compound	symmetry	system	method	remark	work function [eV]	observed
V2CO2	-	freestanding sheet	DFT-LDA	-	5.7	-
Ta2GeSi3(010) surface	Amm2	9.3 Å thin film	DFT (PBEsol)	-	4.2	-
MoAl5 intermetallic	P6322	(10-10) facet, 4.2 Å thin film	r2SCAN meta-GGA	-	4.5	-
CdAl4 intermetallic	R-3m	(10-11) facet, 10.0 Å thin film	DFT (PBE)	-	4.0	-
tantalum titanium silicide TaTiSi4	F222	(110) facet, 8.3 Å thin film	DFT (PBEsol)	-	4.3	-
HfTiCN(11-20) surface	R3m	9.4 Å thin film	r2SCAN meta-GGA	-	3.2	-
FeCoB2	I-4m2	(100) surface, 5.8 Å film	DFT (PBEsol)	-	5.0	-
TaNbRu2	P4/mmm	(110) surface, 8.6 Å film	DFT (PBEsol)	-	4.7	-
RuNi2Si6	Immm	(001) surface, 11.7 Å film	DFT (PBE)	-	4.9	-
palladium sulfide Pd4S	P-421c	(100) facet, 5.1 Å thin film	r2SCAN meta-GGA	-	5.1	-
In2AsSb(11-20) surface	R-3m	6.2 Å thin film	DFT (PBE)	-	4.1	-
TiGeSb(100) surface	P4/nmm	5.5 Å thin film	DFT (PBE)	-	4.3	-
TiGeSi	Fdd2	(100) surface, 3.7 Å film	DFT-LDA	-	4.2	-
L12 AlFe3	Pm-3m	(111) surface, 4.2 Å film	DFT (PBEsol)	-	4.9	-
WC-type NbN(11-20) surface	-	5.9 Å thin film	DFT-LDA	-	4.3	NbN (phase not stated): work function = 3.92 eV
calcium iron phosphide CaFe2P2	-	(101) slab, t ≈ 7 Å, outermost P atoms replaced with As	DFT (PBE)	-	4.6	-
CoCuAl	I4mm	(100) surface, 4.3 Å film	DFT (PBE)	-	4.2	-
delta-AuSn	P63/mmc	(10-10) surface, 15.3 Å film	r2SCAN meta-GGA	-	4.3	-
TiFe intermetallic	-	(110) slab, with a thickness of about 12 Å	r2SCAN meta-GGA	-	4.5	-
La2Sb	I4/mmm	(100) surface, 7.0 Å film	revPBE	-	1.9	-
W2NbS4Se2	Cm	freestanding sheet, 2-layer stack	r2SCAN+rVV10+SOC	doubtful	5.9	-
W4Mo intermetallic	C2/m	(100) facet, 19.3 Å thin film	DFT (PBEsol)	-	4.4	-
molybdenum cobalt sulfide Mo2CoS4	C2/m	(110) facet, 9.2 Å thin film	DFT (PBE)	-	4.9	-
W3Mo intermetallic	Immm	(010) facet, 6.7 Å thin film	DFT (PBE)	-	4.5	-
barium silver arsenide BaAgAs	P63/mmc	(11-20) facet, 6.8 Å thin film	DFT (PBEsol)	-	3.7	-
R8 Ge(11-20) surface	-	H-capped slab of thickness 17.5 Å	DFT (PBE)	doubtful	4.2	-
yttrium titanium silicide YTiSi	P4/nmm	(100) facet, 8.1 Å thin film	DFT (PBE)	-	3.5	-
AlSnN2Br	-	(100) film, about 7 Å thick (on the ordered crystal's own axes)	DFT (PBEsol)	-	5.3	-
RuZr intermetallic	-	(110) slab, t ≈ 11 Å, outermost Ru atoms replaced with Pt	r2SCAN meta-GGA	-	3.9	-
nickel telluride NiTe	-	(10-10) slab, t ≈ 10 Å, outermost Te atoms replaced with S	DFT (PBE)	-	5.2	-
nickel silicide NiSi	Pmmn	(100) facet, 8.8 Å thin film	r2SCAN+rVV10	-	4.9	NiSi (Pnma): work function = 4.82 eV
cobalt nickel silicide CoNi2Si6	Immm	(100) facet, 3.8 Å thin film	DFT (PBE)	-	4.6	-